Simulation summary

TiRuV4W2O20 (Pm), under uniaxial strain of +2.4% in the [001] direction; GGA-PBE; lattice parameter along the a axis 6.823 Å; b lattice parameter 5.458 Å; unit-cell parameter c 12.11 Å; ρ 3.834 g/cm^3; mean nearest-neighbour distance 1.753 Å; shortest O–neighbor distance in the first coordination shell 1.678 Å
indium gallium selenide In3GaSe4, sheet; DFT-LDA (remark: doubtful); CBM depth below vacuum 4.5 eV
α-alane (AlH3), under uniaxial strain of -2% in the [0001] direction; GGA-PBE (remark: without LO-TO splitting); maximum zone-center phonon frequency (no LO-TO splitting) 2004 cm^-1
CuSbF4 (R-3m); TPSS; volume 14 Å^3/atom
Si7C6Ge (R3m); DFT-LDA; density of electronic states g(E) within roughly 0.4 eV on either side of the Fermi level 0.132 states/eV per atom
Sn2GeSi (P-4m2), (001) plane strained biaxially by +1%; PBE+D3(BJ) (remark: without LO-TO splitting); maximum zone-center phonon frequency (no LO-TO splitting) 325 cm^-1
InAlPSb (R3m); GGA-PBEsol; ρ 4.495 g/cm^3; mean nearest-neighbour distance 2.486 Å; lattice parameter along the a axis 4.262 Å; unit-cell parameter c 20.75 Å; average distance from the Al site to its first coordination shell 2.360 Å
α-cobalt (P63/mmc), biaxially strained by +2% in the (0001) plane, cell otherwise fixed; GGA-PBE (remark: doubtful); mean carrier speed at the Fermi energy 3.385 10⁵ m/s